First-principles data

Crystal & Symmetry & Method & Result \\
\hline
rhombohedral Ga2Ir7Sr3 & R-3m & r2SCAN & imaginary part of the interband dielectric function at 0.5 eV 80; imaginary part of the interband dielectric function at 0.75 eV 69; imaginary part of the interband dielectric function at 1 eV 57; imaginary part of the interband dielectric function at 1.25 eV 47; imaginary part of the interband dielectric function at 1.5 eV 40; imaginary part of the interband dielectric function at 2 eV 23 \\
Mg2RhIn5 & Cmcm & r2SCAN & imaginary part of the interband dielectric function at 0.5 eV 100; imaginary part of the interband dielectric function at 0.75 eV 83; imaginary part of the interband dielectric function at 1 eV 63; imaginary part of the interband dielectric function at 1.25 eV 52; imaginary part of the interband dielectric function at 1.5 eV 45; imaginary part of the interband dielectric function at 2 eV 27 \\
V2FeAl & I4/mmm & r2SCAN & imaginary part of the interband dielectric function at 3 eV 20; imaginary part of the interband dielectric function at 5 eV 8.4 \\
tetragonal AgPd4Zn15 & P4/mmm & r2SCAN & imaginary part of the interband dielectric function at 0.5 eV 62; imaginary part of the interband dielectric function at 0.75 eV 26; imaginary part of the interband dielectric function at 1 eV 9.3; imaginary part of the interband dielectric function at 1.25 eV 4.3; imaginary part of the interband dielectric function at 1.5 eV 4.6; imaginary part of the interband dielectric function at 2 eV 12 \\
La2Cu3Ga & Pmm2 & r2SCAN & imaginary part of the interband dielectric function at 3 eV 8.7; imaginary part of the interband dielectric function at 5 eV 6.6 \\
monoclinic CaInNi & C2/m & r2SCAN & imaginary part of the interband dielectric function at 0.5 eV 69; imaginary part of the interband dielectric function at 0.75 eV 37; imaginary part of the interband dielectric function at 1 eV 29; imaginary part of the interband dielectric function at 1.25 eV 27; imaginary part of the interband dielectric function at 1.5 eV 22; imaginary part of the interband dielectric function at 2 eV 13 \\
In3Ga7 & C2/m & r2SCAN & imaginary part of the interband dielectric function at 0.5 eV 181; imaginary part of the interband dielectric function at 0.75 eV 128; imaginary part of the interband dielectric function at 1 eV 120; imaginary part of the interband dielectric function at 1.25 eV 70; imaginary part of the interband dielectric function at 1.5 eV 45; imaginary part of the interband dielectric function at 2 eV 19 \\
trigonal Al2Pt2Zn & P-3m1 & r2SCAN & imaginary part of the interband dielectric function at 0.5 eV 15; imaginary part of the interband dielectric function at 0.75 eV 18; imaginary part of the interband dielectric function at 1 eV 15; imaginary part of the interband dielectric function at 1.25 eV 12; imaginary part of the interband dielectric function at 1.5 eV 16; imaginary part of the interband dielectric function at 2 eV 10 \\
Y2ScIr2 & C2/m & r2SCAN & imaginary part of the interband dielectric function at 0.5 eV 62; imaginary part of the interband dielectric function at 0.75 eV 42; imaginary part of the interband dielectric function at 1 eV 32; imaginary part of the interband dielectric function at 1.25 eV 29; imaginary part of the interband dielectric function at 1.5 eV 23; imaginary part of the interband dielectric function at 2 eV 22 \\
δ-Ga & R-3m & r2SCAN & imaginary part of the interband dielectric function at 0.5 eV 293; imaginary part of the interband dielectric function at 0.75 eV 173; imaginary part of the interband dielectric function at 1 eV 120; imaginary part of the interband dielectric function at 1.25 eV 82; imaginary part of the interband dielectric function at 1.5 eV 55; imaginary part of the interband dielectric function at 2 eV 27 \\
orthorhombic Ca3In4Mg4 & Immm & r2SCAN & imaginary part of the interband dielectric function at 0.5 eV 50; imaginary part of the interband dielectric function at 0.75 eV 40; imaginary part of the interband dielectric function at 1 eV 24; imaginary part of the interband dielectric function at 1.25 eV 13; imaginary part of the interband dielectric function at 1.5 eV 22; imaginary part of the interband dielectric function at 2 eV 28 \\
rhombohedral CuPd2Sc4 & R-3m & r2SCAN & imaginary part of the interband dielectric function at 0.5 eV 102; imaginary part of the interband dielectric function at 0.75 eV 55; imaginary part of the interband dielectric function at 1 eV 30; imaginary part of the interband dielectric function at 1.25 eV 20; imaginary part of the interband dielectric function at 1.5 eV 12; imaginary part of the interband dielectric function at 2 eV 8.9 \\
Ni3Pd3Ge2Si & P-62m & r2SCAN & imaginary part of the interband dielectric function at 0.5 eV 41; imaginary part of the interband dielectric function at 0.75 eV 25; imaginary part of the interband dielectric function at 1 eV 26; imaginary part of the interband dielectric function at 1.25 eV 34; imaginary part of the interband dielectric function at 1.5 eV 34; imaginary part of the interband dielectric function at 2 eV 19 \\
cubic AlMnNiPd & F-43m & r2SCAN & imaginary part of the interband dielectric function at 3 eV 8.1; imaginary part of the interband dielectric function at 5 eV 6.3 \\
cubic AuPtY2 & Fm-3m & r2SCAN & imaginary part of the interband dielectric function at 3 eV 6.4; imaginary part of the interband dielectric function at 5 eV 9.2 \\
hexagonal AgTiZn4 & P6/mmm & r2SCAN & imaginary part of the interband dielectric function at 3 eV 15; imaginary part of the interband dielectric function at 5 eV 9.2 \\
HgBiSb & I4mm & r²SCAN+rVV10 & imaginary part of the interband dielectric function at 3 eV 5.3; imaginary part of the interband dielectric function at 5 eV 2.8 \\
tetragonal Hf2RuZn & P4/mmm & r2SCAN & imaginary part of the interband dielectric function at 0.5 eV 8.3; imaginary part of the interband dielectric function at 0.75 eV 27; imaginary part of the interband dielectric function at 1 eV 34; imaginary part of the interband dielectric function at 1.25 eV 41; imaginary part of the interband dielectric function at 1.5 eV 32; imaginary part of the interband dielectric function at 2 eV 24 \\
ZrIrGe2 & Immm & r2SCAN & imaginary part of the interband dielectric function at 3 eV 20; imaginary part of the interband dielectric function at 5 eV 11 \\
rhombohedral Hf2Mn3W & R-3m & r2SCAN & imaginary part of the interband dielectric function at 0.5 eV 46; imaginary part of the interband dielectric function at 0.75 eV 38; imaginary part of the interband dielectric function at 1 eV 32; imaginary part of the interband dielectric function at 1.25 eV 29; imaginary part of the interband dielectric function at 1.5 eV 34; imaginary part of the interband dielectric function at 2 eV 29 \\
monoclinic Au6CuZn2 & C2/m & r2SCAN & imaginary part of the interband dielectric function at 0.5 eV 74; imaginary part of the interband dielectric function at 0.75 eV 50; imaginary part of the interband dielectric function at 1 eV 33; imaginary part of the interband dielectric function at 1.25 eV 18; imaginary part of the interband dielectric function at 1.5 eV 8.9; imaginary part of the interband dielectric function at 2 eV 4.1 \\
Sc4Co3Au & P4/mmm & r2SCAN & imaginary part of the interband dielectric function at 3 eV 14; imaginary part of the interband dielectric function at 5 eV 7.0 \\
Ba2Rh4InSn3 & P-4m2 & r2SCAN & imaginary part of the interband dielectric function at 3 eV 6.7; imaginary part of the interband dielectric function at 5 eV 5.1 \\
monoclinic AsBa2GaSb & P21/m & r²SCAN+rVV10 & imaginary part of the interband dielectric function at 0.5 eV 3.9; imaginary part of the interband dielectric function at 0.75 eV 3.0; imaginary part of the interband dielectric function at 1 eV 7.4; imaginary part of the interband dielectric function at 1.25 eV 7.3; imaginary part of the interband dielectric function at 1.5 eV 7.2; imaginary part of the interband dielectric function at 2 eV 6.2 \\